DFT results

According to r2SCAN meta-GGA, Ca_Mg (next to 2 Bi and 10 Mg) in hexagonal BiMg14Mn (No. 187) (1/42 substitution) has an energy of substitution of -0.3 eV.
According to WC, orthorhombic As8Cd3Hg (No. 21) (remark: doubtful: it includes the strain energy of another functional's geometry) has a mixing enthalpy with respect to I4122 CdAs2 and I4122 HgAs2 of 3.206 meV per atom.
At the r2SCAN meta-GGA level, monoclinic Cd3S2Se3TeZn3 (No. 6) shows a harmonic mean of the directional hole effective masses of 0.283 m₀ and a mixing enthalpy with respect to Pm Cd3Zn3S2Se4 and Pm Cd3Zn3S2Te4 of -10.18 meV per atom.
At the DFT (PBEsol) level, orthorhombic Nb2Si6Ti (No. 21) shows a ΔH_f of -0.7 eV/atom.
At the optB86b-vdW level, tetragonal PdRh4V5 (No. 123) shows a near-Fermi-level density of states (DOS, window half-width ≈ 0.4 eV) of 1.084 states/eV per atom.
According to LDA (VWN), triclinic Ge3S2Se6Zr (No. 1) (remark: doubtful: it includes the strain energy of another functional's geometry) has a mixing enthalpy with respect to P-1 Zr2SSe3 and P-1 Ge2SSe3 of 57.10 meV per atom.
At the r2SCAN meta-GGA level, monoclinic BeBr3Tl (No. 12) shows a theoretical electronic band gap of 4.0 eV.
According to r2SCAN+rVV10, S_Se^{0} (site 3 of 7) in trigonal Pt3S3Se7Sn2 (No. 156) (vs. pure elements, 45 atoms/cell) has an energy of formation of -0.3 eV.